## BiTeCl (bismuth tellurochloride), atomically thin sheet
SevenNet-0 (machine-learned potential) results
lowest q = 0 optical phonon frequency ν_opt (minus sign if imaginary): 58.44 1/cm

## orthorhombic ordered WSe₁.₅Te₀.₅ (Imm2, #44)
PET-MAD-S 1.6+D3(BJ) (machine-learned potential) results
lowest q = 0 optical phonon frequency ν_opt (minus sign if imaginary): 16.66 1/cm

## RuNbN (P3m1)
MACE-MPA-0 (machine-learned potential) results
remark: doubtful: it relaxed to a cell whose proportions differ from the given one's by over 8%
lowest q = 0 optical phonon frequency ν_opt (minus sign if imaginary): 58.77 1/cm

## tetragonal ordered Mg₀.₆Zn₀.₄Se (I4/mmm, #139)
MACE-MPA-0+D3(BJ) (machine-learned potential) results
lowest q = 0 optical phonon frequency ν_opt (minus sign if imaginary): 39.75 1/cm

## CsZnF3 (Pm-3m)
PBEsol results
lowest q = 0 optical phonon frequency ν_opt (minus sign if imaginary): 115.0 1/cm
one-third of the trace of the high-frequency dielectric tensor: 2.850
directionally averaged long-wavelength refractive index: 1.688
optical birefringence (extraordinary minus ordinary): 0.000

## orthorhombic KNaVNbO₆ (Pmmm, #47)
SevenNet-l3i5 (machine-learned potential) results
lowest q = 0 optical phonon frequency ν_opt (minus sign if imaginary): -512.1 1/cm

## rhombohedral SrZrN₂ (R-3m, #166), -1.6% equibiaxial strain in (0001)
LDA results
lowest q = 0 optical phonon frequency ν_opt (minus sign if imaginary): 121.7 1/cm

## rhombohedral ordered AlP₀.₅Sb₀.₅ (R3m, #160), -1% equibiaxial strain in (10-10)
PBEsol results
lowest q = 0 optical phonon frequency ν_opt (minus sign if imaginary): 65.23 1/cm

## BaTiO3 (Amm2), -1% biaxial strain in the (100) plane
PBEsol results
lowest q = 0 optical phonon frequency ν_opt (minus sign if imaginary): -152.3 1/cm
one-third of the trace of the high-frequency dielectric tensor: 6.237
directionally averaged long-wavelength refractive index: 2.497
measured: unstrained BaTiO3 (P4mm): electronic permittivity 5.8 (from n squared); unstrained BaTiO3 (orthorhombic, Amm2): refractive index 2.395 (at 589 nm, least principal value)

## rhombohedral Be₂Zn₃S₃Se₂ (R3m, #160)
PBEsol results
lowest q = 0 optical phonon frequency ν_opt (minus sign if imaginary): 47.95 1/cm

## trigonal ordered Cd₀.₅Hg₀.₅Te (P3m1, #156)
PET-MAD-S 1.6 (machine-learned potential) results
lowest q = 0 optical phonon frequency ν_opt (minus sign if imaginary): 26.07 1/cm

## orthorhombic TiSi (titanium monosilicide) (Cmmm, #65), (100) plane strained biaxially by +2.4%, remaining dimensions unchanged
PBE results
lowest q = 0 optical phonon frequency ν_opt (minus sign if imaginary): 80.61 1/cm

## fluorite-type LaH2 (Fm-3m)
PBEsol results
lowest q = 0 optical phonon frequency ν_opt (minus sign if imaginary): 840.3 1/cm

## α-zirconium (P6₃/mmc, #194)
EAM (force field) results
lowest q = 0 optical phonon frequency ν_opt (minus sign if imaginary): 81.28 1/cm

## rhombohedral ordered PbSe₀.₅Te₀.₅ (R-3m, #166)
PBEsol results
lowest q = 0 optical phonon frequency ν_opt (minus sign if imaginary): 47.85 1/cm

## trigonal ordered Si₀.₂₅Ge₀.₇₅ (P3m1, #156)
GFN1-xTB (tight binding) results
lowest q = 0 optical phonon frequency ν_opt (minus sign if imaginary): 46.49 1/cm

## orthorhombic ordered Ta₀.₅Nb₀.₅P (Imm2, #44), (010) plane strained biaxially by -3%, remaining dimensions unchanged
r2SCAN results
lowest q = 0 optical phonon frequency ν_opt (minus sign if imaginary): 174.8 1/cm

## rhombohedral ordered Mg₀.₅Hg₀.₅S (R3m, #160)
PBE results
lowest q = 0 optical phonon frequency ν_opt (minus sign if imaginary): 46.14 1/cm

## LiNbO3-type magnesium titanate (R3c, #161)
PBE+U results
lowest q = 0 optical phonon frequency ν_opt (minus sign if imaginary): 235.4 1/cm

## rhombohedral ordered CdSe₀.₅Te₀.₅ (R3m, #160)
PET-OMat-S+D3(BJ) (machine-learned potential) results
lowest q = 0 optical phonon frequency ν_opt (minus sign if imaginary): 24.43 1/cm

## CdAl2O4 (Imma)
SevenNet-l3i5 (machine-learned potential) results
lowest q = 0 optical phonon frequency ν_opt (minus sign if imaginary): 31.30 1/cm

## hexagonal diamond silicon (P6₃/mmc, #194), +1% equibiaxial strain in (10-10)
PBE results
lowest q = 0 optical phonon frequency ν_opt (minus sign if imaginary): 106.0 1/cm

## trigonal CaTiO₂S (P3m1, #156)
PBE results
lowest q = 0 optical phonon frequency ν_opt (minus sign if imaginary): 162.9 1/cm

## tetragonal Ti₅Co₁₁ (P4mm, #99)
MEAM (force field) results
lowest q = 0 optical phonon frequency ν_opt (minus sign if imaginary): 82.23 1/cm